MACE-MPA-0 (machine-learned potential) gives SrMnZrN3 [P21/m] a volume of 14.9 Å³/atom.
MS-PBEl predicts that neutral helium at an interstitial site (He_i) in Ir4Ga3Al [No. 123] (32-atom host supercell) (remark: doubtful) has a density of states within about 0.4 eV of the Fermi level of 0.257 states/eV per atom.
hybrid DFT (HSE06) gives PdPtCu5 [No. 8] a density of states within about 0.4 eV of the Fermi level of 0.281 states/eV per atom.
PBEsol+U predicts that K2NiBr5 [No. 107] has a largest spin moment on one atom of 1.210 μB.
DD-r2SCANH gives Cs2KMoBrCl5 [I4mm] a net magnetic moment of 0.30 μB/atom.
r2SCAN+SOC gives a (001) slab of Hf2PtGa2 [No. 12] (8.6 Å thick layer) a work function of 4.03 eV.
SevenNet-0 (machine-learned potential) gives a selenium-on-bromine substitution (Se_Br) in Cs2MoBr6 [No. 225] (1/24 substitution) a substitution energy of 0.94 eV.
HSEsol predicts that Li2AgVS3Se [No. 8] has a computed band gap of 2.25 eV.
r2SCAN+rVV10 gives Ge substituting for Mg in akimotoite (MgSiO3) [R-3] (1 in 8) a computed widest gap near the Fermi level of 4.512 eV and a computed gap between filled and empty levels of 4.512 eV. When undoped MgSiO3 (enstatite, Pbca) is measured, the band gap is 8.8 eV (300 K, normal-incidence specular reflectance).
DFT (PBEsol) gives a neutral Ga vacancy (9-fold site) in CaNiGa6 [P4/mmm] (32-atom cell) a density of states within about 0.4 eV of the Fermi level of 0.322 states/eV per atom.
hybrid DFT (HSE06) gives a (110) slab of Mg3Au2In [No. 26] (4.0 Å thick layer) a work function of 3.71 eV.
DFT (PBEsol) predicts that a (010) slab of TaW2Mo4 [No. 8] (7.9 Å thick layer) has a surface energy of 3.86 J/m2.
DFT (PBEsol) predicts that a (100) slab of BaSnNb2O8 [No. 12] (9.0 Å thick layer) has a surface energy of 1.56 J/m2.
hybrid DFT (HSE06) gives NiV2Se4 [No. 12] a computed band gap of 0.00 eV.
DFT (PBEsol) predicts that V5Co8 [No. 166] (remark: without LO-TO splitting) has a highest zone-center phonon frequency of 437 cm-1.
DFT (LDA) gives a (100) slab of vanadium dioxide [No. 87] (15.0 Å thick layer) a density of states within about 0.2 eV of the Fermi level of 0.457 states/eV per atom, a spin polarisation near the Fermi level of 94.21 % and a largest spin moment on one atom of 1.170 μB.
DFT (r2SCAN) gives a (100) surface slab of Ni5Ge (thickness ≈ 11 Å) (remark: doubtful) a work function of 4.37 eV.
hybrid DFT (HSE06) gives HgZn2S2Te [No. 156] a computed widest gap near the Fermi level of 0.764 eV and a computed gap between filled and empty levels of 0.764 eV.
MS-PBEl predicts that the (001) surface of Mg2C3 [Pnnm] (7.4 Å film) has an ionization energy of 3.62 eV.
r2SCAN+rVV10 gives neutral fluorine at an interstitial site (F_i) in Cd2HgZnS4 [No. 1] (supercell size: 32 atoms, reference: pure elements) a formation energy of -1.69 eV.
DFT (r2SCAN) predicts that RhNi2Pt2 [No. 12] has a spin polarisation near the Fermi level of -37.83 % and a largest spin moment on one atom of 0.925 μB.
HISS gives UPt3 [No. 194] a net magnetic moment of 0.45 μB/atom.
TPSS predicts that a neutral Al-on-Fe antisite in Fe2Al3 [I4/mmm] (25-atom cell, Fe-rich) (remark: doubtful: it includes the strain energy of another functional's geometry) has a formation energy of 1.58 eV.
DFT (r2SCAN) gives CeRuSn [No. 12] a density of states within about 0.2 eV of the Fermi level of 0.911 states/eV per atom.